Computed values

Ba8Ag (I4/mmm, no. 139) was studied in r²SCAN, where its n(Ba 5p) per atom summed over filled states equals 6.0, its occupied Ba 5p band centre relative to EF equals -14.65 eV, its n(Ag 4d) per atom summed over filled states equals 9.9 and its occupied Ag 4d band centre relative to EF equals -4.32 eV.
Within r²SCAN, TlAcTa2O7 (P4/mmm, no. 123) is found to have a n(Ac 5f) per atom summed over filled states of 0.4, a centre of gravity of the occupied Ac 5f states with respect to the top of the valence band of -2.24 eV, a n(Ta 5d) per atom summed over filled states of 2.3, a centre of gravity of the occupied Ta 5d states with respect to the top of the valence band of -3.64 eV, a n(O 2p) per atom summed over filled states of 4.8 and a centre of gravity of the occupied O 2p states with respect to the top of the valence band of -2.26 eV.
Within r²SCAN+U, Ca4VF10 (C2/m, no. 12) is found to have a n(V 3d) per atom summed over filled states of 3.3, a centre of gravity of the occupied V 3d states with respect to the top of the valence band of -1.10 eV, a n(F 2p) per atom summed over filled states of 5.8 and a centre of gravity of the occupied F 2p states with respect to the top of the valence band of -6.42 eV.
Within r²SCAN, Gd2OS2 (P2_1/c, no. 14) is found to have a n(Gd 5d) per atom summed over filled states of 1.6, a centre of gravity of the occupied Gd 5d states with respect to the top of the valence band of -3.13 eV, a n(Gd 4f) per atom summed over filled states of 7.1, a centre of gravity of the occupied Gd 4f states with respect to the top of the valence band of -3.80 eV, a n(O 2p) per atom summed over filled states of 4.8 and a centre of gravity of the occupied O 2p states with respect to the top of the valence band of -3.01 eV.
La2CoScO6 (Fm-3m, no. 225) was studied in r²SCAN+U, where its n(Sc 3d) per atom summed over filled states equals 1.3, its centre of gravity of the occupied Sc 3d states with respect to the top of the valence band equals -3.22 eV, its n(O 2p) per atom summed over filled states equals 4.9 and its centre of gravity of the occupied O 2p states with respect to the top of the valence band equals -2.56 eV.
TlYTe2O8 (C2/c, no. 15) was studied in r²SCAN, where its n(Tl 6s) per atom summed over filled states equals 1.9, its centre of gravity of the occupied Tl 6s states with respect to the top of the valence band equals -2.13 eV, its n(Tl 6p) per atom summed over filled states equals 0.5, its centre of gravity of the occupied Tl 6p states with respect to the top of the valence band equals -3.06 eV, its n(Y 4d) per atom summed over filled states equals 1.1 and its centre of gravity of the occupied Y 4d states with respect to the top of the valence band equals -3.63 eV.
ZnIn14Sn (P4/mmm, no. 123) was studied in r²SCAN, where its n(Sn 5s) per atom summed over filled states equals 1.6, its occupied Sn 5s band centre relative to EF equals -6.42 eV, its n(Sn 5p) per atom summed over filled states equals 2.3 and its occupied Sn 5p band centre relative to EF equals -3.18 eV.
Within r²SCAN, TlBi3V2O10 (P1, no. 1) is found to have a n(Tl 6s) per atom summed over filled states of 1.8, a centre of gravity of the occupied Tl 6s states with respect to the top of the valence band of -2.52 eV, a n(Tl 6p) per atom summed over filled states of 0.6, a centre of gravity of the occupied Tl 6p states with respect to the top of the valence band of -2.81 eV, a n(Bi 6s) per atom summed over filled states of 1.7 and a centre of gravity of the occupied Bi 6s states with respect to the top of the valence band of -8.27 eV.